Computed values

According to r2SCAN, an In atom (bonded to 5 O; 3.09 Å from the defect) at interstitial H (charge +1; as a hydroxyl; nearest metals In at 2.7 Å, Zn at 2.8 Å, In at 2.8 Å, In at 3.1 Å and In at 3.1 Å) in a-InGaZnO<sub>4</sub> model prepared by cooling at 270 K/ps (remark: such values missed their lab check, which had only other elements; a learned potential made the glass; includes a lasting rearrangement of the glass) has a nuclear quadrupole interaction constant C_Q(¹¹⁵In) of 315 MHz and a η (EFG) of 0.15.
According to RPBE//rev-vdW-DF2, the reaction Al(CH3CH(CH2)CH3)(N(CH3)2)* → Al(N(CH3)2)* + CH3CH(CH2)CH3* on Al-terminated Al3Ta(110) has an activation energy (E<sub>a</sub>) relative to the adsorbed reactant state of 1.16 eV.